| Formula | Space group | Case | Method | Remark | Result |
|---|---|---|---|---|---|
| zinc silicon nitride (ZnSiN$_{2}$) | R3m | - | PBE | - | lowest Γ-point phonon frequency excluding acoustic modes (imaginary reported as negative) 162.4 cm⁻¹ |
| Cd$_{2}$SrAs$_{2}$ | P-3m1 | with the lattice vectors of SrCd$_{2}$P$_{2}$ | SevenNet-l3i5 (machine-learned potential) | - | lowest Γ-point phonon frequency excluding acoustic modes (imaginary reported as negative) 65.46 cm⁻¹ |
| PdPtSi | F-43m | -3% uniaxial strain parallel to [001] | PBE | - | lowest Γ-point phonon frequency excluding acoustic modes (imaginary reported as negative) 160.3 cm⁻¹ |
| In2AlSbAs2 | I-4m2 | - | LDA | - | lowest Γ-point phonon frequency excluding acoustic modes (imaginary reported as negative) 40.32 cm⁻¹ |
| MoAl2 | P4/mmm | +1.5% biaxial strain in the (001) plane | EAM (force field) | - | lowest Γ-point phonon frequency excluding acoustic modes (imaginary reported as negative) -50.54 cm⁻¹ |
| TlCd$_{3}$ | R-3m | - | MACE-MPA-0 (machine-learned potential) | - | lowest Γ-point phonon frequency excluding acoustic modes (imaginary reported as negative) 17.06 cm⁻¹ |
| Al2PSb | R3m | -1% biaxial strain in the (0001) plane | MACE-MPA-0 (machine-learned potential) | - | lowest Γ-point phonon frequency excluding acoustic modes (imaginary reported as negative) 77.08 cm⁻¹ |
| GeSi$_{2}$N$_{4}$ | Pm | - | PBE | - | lowest Γ-point phonon frequency excluding acoustic modes (imaginary reported as negative) 135.0 cm⁻¹; average electronic part of the relative permittivity 4.551 |
| HfSi$_{3}$C$_{4}$ | R3m | - | PBEsol | - | lowest Γ-point phonon frequency excluding acoustic modes (imaginary reported as negative) 46.61 cm⁻¹ |
| ScGe$_{2}$NbO$_{6}$ | Amm2 | - | PBE | - | lowest Γ-point phonon frequency excluding acoustic modes (imaginary reported as negative) 87.64 cm⁻¹ |
| rhombohedral dibismuth triselenide | R-3m | +2% isotropic strain within the (0001) plane | PET-OMat-S+D3(BJ) (machine-learned potential) | - | lowest Γ-point phonon frequency excluding acoustic modes (imaginary reported as negative) 41.38 cm⁻¹ |
| LiCo6In3Sb3 | P-6m2 | - | SevenNet-0 (machine-learned potential) | - | lowest Γ-point phonon frequency excluding acoustic modes (imaginary reported as negative) -33.11 cm⁻¹ |
| Li$_{5}$NCl$_{2}$ | R-3m | P = 12 GPa | PBE | - | lowest Γ-point phonon frequency excluding acoustic modes (imaginary reported as negative) 144.2 cm⁻¹ |
| ZnPbSeTe | P3m1 | - | PET-MAD-S 1.6 (machine-learned potential) | - | lowest Γ-point phonon frequency excluding acoustic modes (imaginary reported as negative) 28.84 cm⁻¹ |
| C15 Co$_{2}$Sc | - | - | PBEsol | - | lowest Γ-point phonon frequency excluding acoustic modes (imaginary reported as negative) 159.7 cm⁻¹ |
| Al$_{2}$InNP$_{2}$ | P3m1 | - | revPBE+D3(BJ) | - | lowest Γ-point phonon frequency excluding acoustic modes (imaginary reported as negative) 54.37 cm⁻¹ |
| MoP | P63/mmc | +3% biaxial strain in the (0001) plane | SevenNet-l3i5 (machine-learned potential) | - | lowest Γ-point phonon frequency excluding acoustic modes (imaginary reported as negative) 102.9 cm⁻¹ |
| iron disilicide (FeSi$_{2}$) | P4/mmm | - | PBEsol | - | lowest Γ-point phonon frequency excluding acoustic modes (imaginary reported as negative) 229.7 cm⁻¹ |
| LiAgC12 | P6/mmm | - | MACE-MPA-0 (machine-learned potential) | doubtful: it relaxed to a cell whose proportions differ from the given one's by over 8% | lowest Γ-point phonon frequency excluding acoustic modes (imaginary reported as negative) -242.0 cm⁻¹ |
| double perovskite barium magnesium tungstate | - | -1.6% isotropic strain within the (001) plane | PBEsol | - | lowest Γ-point phonon frequency excluding acoustic modes (imaginary reported as negative) 106.0 cm⁻¹; average electronic part of the relative permittivity 4.634; zero-frequency electronic refractive index (directional average) 2.153; optical birefringence (extraordinary minus ordinary) 0.005 |
| ordered GeS$_{0.75}$Te$_{0.25}$ | R-3m | - | PET-OMAD-S (machine-learned potential) | - | lowest Γ-point phonon frequency excluding acoustic modes (imaginary reported as negative) -93.61 cm⁻¹ |
| Ti2CN | P4/mmm | at 6 GPa | GFN1-xTB (tight binding) | - | lowest Γ-point phonon frequency excluding acoustic modes (imaginary reported as negative) 233.3 cm⁻¹ |
| beta-stannous selenide | - | -1% isotropic strain within the (010) plane | LDA | - | lowest Γ-point phonon frequency excluding acoustic modes (imaginary reported as negative) 22.16 cm⁻¹ |
| ordered Si$_{0.5}$Ge$_{0.5}$ | P2$_{1}$/m | +2% isotropic strain within the (001) plane | r2SCAN | - | lowest Γ-point phonon frequency excluding acoustic modes (imaginary reported as negative) 90.91 cm⁻¹ |